Simulation summary

With HSE06, we obtain for the (100) surface plane of orthorhombic Sn<sub>3</sub>O<sub>4</sub> [Pbam, no. 55] (film thickness 18.2 Å) an electron affinity of 4.02 eV.
Calculations on Ca2LaAg2Al7 [R-3m] with HSE06 (remark: doubtful: it includes the strain energy of another functional's geometry) yield an energy of mixing from Ca3Ag2Al7 and La3Ag2Al7 in the R-3m structure of -1.557 meV/atom.